Calculated properties

Task: estimate the HSE06 result for Cu₂CdSn₃S₈ (R-3m).
Answer: theoretical band gap 1.52 eV